DFT results

CaPbCdCl6 (space group P-31c, #163); r2SCAN+rVV10; electron density of states mass: 1.7 m_e; effective density of conduction states at 300 K: 5.8e+19 per cm³; distance to the next conduction band: 0.49 eV; hole mass: 1.4 m_e; hole density of states mass: 2.2 m_e; effective density of valence states at 300 K: 8.4e+19 per cm³
BaSr7Mn2Ti6O24 (space group Amm2, #38); r2SCAN+U; electron density of states mass: 1.1 m_e; effective density of conduction states at 300 K: 2.7e+19 per cm³; distance to the next conduction band of its spin: 0.00 eV; hole mass: 1.9 m_e; hole density of states mass: 4.9 m_e; effective density of valence states at 300 K: 2.8e+20 per cm³